Compound & Symmetry & Case & Functional & Mean ε$_{trans}$ [%] \\
\hline
tetragonal ordered CuIn$_{0.5}$Ga$_{0.5}$Te$_{2}$ & No. 82 & +3% uniaxial strain along [001] & DFT (PBEsol) & -1.069 \\